Computed values

According to revPBE, Mn2PtNi (space group Cmmm, #65) has a magnetization M of 2.14 μ_B/atom.
At the SCAN level, CdGeFe4O8 (space group F-43m, #216) shows a magnetization M of 1.29 μ_B/atom.
According to DFT (PBE), Fe2PtNi (space group Pmmm, #47) has a magnetization M of 1.63 μ_B/atom.
At the vdW-DF2 level, L10 NiFe(110) surface (space group P4/mmm, #123) (7.1-Å-thick slab) shows a magnetization M of 1.72 μ_B/atom.
At the DFT (PBEsol) level, Na2NiAlF7 weberite shows a magnetization M of 0.18 μ_B/atom. In experiments on Na2NiAlF7 (Imma), the saturation moment per atom is 0.0136 μB (spontaneous moment, extrapolated to 0 K, magnetisation).
According to DFT (PBEsol), CrNb2CN2(010) surface (space group Imm2, #44) (4.3-Å-thick slab) has a magnetization M of 0.29 μ_B/atom.
According to DFT (PBE), the (100) surface of perovskite YTiO3 (space group Pnma) (11.4 Å film) has a magnetization M of 0.20 μ_B/atom.
At the r2SCAN+rVV10 level, CoRu(110) surface (space group P4/mmm, #123) (10.8-Å-thick slab) (remark: doubtful) shows a magnetization M of 1.09 μ_B/atom.
At the LDA (VWN) level, L12 Fe3Pt(111) surface (space group Pm-3m, #221) (6.4-Å-thick slab) shows a magnetization M of 2.15 μ_B/atom.
According to DFT (PBEsol), CoNi(11-20) surface (space group R-3m, #166) (6.1-Å-thick slab) has a magnetization M of 1.22 μ_B/atom.
According to revPBE, CoCu2(110) surface (space group I4/mmm, #139) (3.5-Å-thick slab) has a magnetization M of 0.60 μ_B/atom.
According to PBE+rVV10L, VFeCoAl (space group F-43m) has a magnetization M of 0.24 μ_B/atom.
At the PW91 level, MnPdTe2(11-20) surface (space group P-3m1, #164) (8.3-Å-thick slab) shows a magnetization M of 0.88 μ_B/atom.
At the DFT (PBEsol) level, a (10-10) slab of VP (approx. thickness 8 Å, Se instead of the outermost P) (remark: doubtful) shows a magnetization M of 0.08 μ_B/atom.
At the DFT (PBE) level, Mn2Fe3(001) surface (space group Immm, #71) (6.3-Å-thick slab) (remark: doubtful) shows a magnetization M of 0.68 μ_B/atom.
According to DFT (PBEsol), MnCoPtNi(110) surface (space group Pmm2, #25) (4.3-Å-thick slab) has a magnetization M of 1.66 μ_B/atom.